Calculated properties

crystal; space group; system; method; remark; result
SrBaZr2O6; P4/mmm, #123; -; PBE; doubtful; "mean nearest-neighbour distance 2.261 angstrom; lattice parameter c 8.388 angstrom; ⟨d⟩ from the Zr site to its 6 NNs 2.097 angstrom"
Pd3PtAl3Ge; R3, #146; (0001) plane strained biaxially by +1.6%, remaining dimensions unchanged; PBEsol; -; "mean nearest-neighbour distance 2.578 angstrom; minimum first-shell coordination distance d_min of Pd 2.568 angstrom; maximum first-shell Pd–neighbour separation r_max 3.065 angstrom"
Ti3Co3Ge2Si; P-6, #174; [1-100] axis strained by +3.6%, remaining dimensions unchanged; r2SCAN; -; "mean nearest-neighbour distance 2.429 angstrom; minimum first-shell coordination distance d_min of Si 2.313 angstrom; maximum first-shell Si–neighbour separation r_max 2.600 angstrom"
WIrCoAl; P4mm, #99; in the unit cell of TiIrCoAl; PBEsol; -; "mean nearest-neighbour distance 2.519 angstrom; ⟨d⟩ from the W site to its 14 NNs 2.770 angstrom"